| compound | case | method | remark | effective activation Gibbs energy at 80 °C (maximum rise above the lowest preceding minimum, reactants included) [kJ/mol] | log10 of the Eyring rate constant per bond (s⁻¹) at 80 °C and 1 M etchant |
|---|---|---|---|---|---|
| the aqueous cleavage of the Si-Ge bond of SiHF2-GeH3 (a cluster model of SiGe) by HF | 3 further explicit waters, etchant at 1 mol/L, associative path | ωB97M-V/SMD//B3LYP-D4 | this method missed its lab check; the change with temperature is unreliable; ωB97M-V's barriers for Ge and SiGe are far above those from measured etch rates | 72.7 | 2.1 |
| reaction in water of the NH2O⁻ anion with the silicon nitride model compound SiF3-NHSiH3 to break the Si–N bond | 3 further explicit waters, etchant at 1 mol/L, associative path | ωB97M-V/SMD//B3LYP-D4 | this method missed its lab check; the change with temperature is unreliable; ωB97M-V's Si-N barriers are far below those from measured etch rates | 37.8 | 7.3 |